First-principles data

- AlB2-type manganese diboride in P6/mmm: r2SCAN G 166 GPa, elastic modulus (E) 388 GPa
- GdZnSi in I41md: r2SCAN G 67 GPa, elastic modulus (E) 162 GPa
- ZnTa2S4 in Pnnm: r2SCAN G 51 GPa, elastic modulus (E) 132 GPa
- Cr3Si-type Nb3Sb: PBE G 82 GPa, elastic modulus (E) 212 GPa
- KNaPdC2 in P3m1: r2SCAN G 16 GPa, elastic modulus (E) 42 GPa
- lithium metaborate in Iba2, no spin: r2SCAN+rVV10 G 39.2 GPa, elastic modulus (E) 98.4 GPa
- TaRhGe in Pnma: r2SCAN G 101.5 GPa, elastic modulus (E) 266 GPa
- Na2BeB2O5 in C2/c: r2SCAN+rVV10 G 35 GPa, elastic modulus (E) 91 GPa